## gaseous SnCl(NH2)2, name: diamidochlorotin
ωB97X-D3(BJ) results
energy of zero-point vibrations: 1.394 eV
lowest harmonic vibrational wavenumber: 69 cm^-1
highest vibrational frequency in the harmonic approximation: 3638 cm^-1

## gaseous Sb(SiMe3)2⁺, singlet, cation of: bis(trimethylsilyl)antimony
ωB97X-D3(BJ) results
remark: a ground state's spin is unsure
energy of zero-point vibrations: 6.118 eV

## gaseous MoCp(OH)2, name: (cyclopentadienyl)dihydroxomolybdenum
ωB97X-D3(BJ) results
remark: a ground state's spin is unsure
energy of zero-point vibrations: 3.004 eV

## gaseous NiCl2(NHMe2), name: dichloro(dimethylamine)nickel
ωB97X-D3(BJ) results
energy of zero-point vibrations: 2.686 eV

## gaseous InCl2(OPh), name: dichloro(phenoxo)indium
ωB97X-D3(BJ) results
energy of zero-point vibrations: 2.653 eV

## gaseous GeH2(NH2)2, name: diaminogermane
ωB97X-D3(BJ) results
energy of zero-point vibrations: 1.852 eV

## gaseous AsHF2⁺, doublet, cation of: difluoroarsine
ωB97X-D3(BJ) results
energy of zero-point vibrations: 0.331 eV

## gaseous InH2I⁺, doublet, cation of: dihydridoiodoindium
ωB97X-D3(BJ) results
energy of zero-point vibrations: 0.351 eV

## gaseous Cr(PF3)⁺, sextet, cation of: (trifluorophosphine)chromium
ωB97X-D3(BJ) results
energy of zero-point vibrations: 0.280 eV
lowest harmonic vibrational wavenumber: 117 cm^-1
highest vibrational frequency in the harmonic approximation: 985 cm^-1

## gaseous RhCp(CO)(py)⁻, doublet, anion of: carbonyl(cyclopentadienyl)(pyridine)rhodium
ωB97X-D3(BJ) results
energy of zero-point vibrations: 4.866 eV

## gaseous InMe2(GeH3)⁻, doublet, anion of: (germyl)dimethylindium
ωB97X-D3(BJ) results
energy of zero-point vibrations: 2.489 eV

## gaseous Al(OH)2, name: dihydroxoaluminium
ωB97X-D3(BJ) results
energy of zero-point vibrations: 0.724 eV
lowest harmonic vibrational wavenumber: 234 cm^-1
highest vibrational frequency in the harmonic approximation: 3959 cm^-1